We ran r2SCAN on VCuAgO₃ [Pnna] and found that its total magnetic moment per atom is 0.17 μB/atom.